Computed values

LDA gives Zn3CdP8 [P1] (remark: doubtful: it includes the strain energy of another functional's geometry) a mixing energy relative to CdP2 and ZnP2 in the Pna21 structure of 10.21 meV atom⁻¹.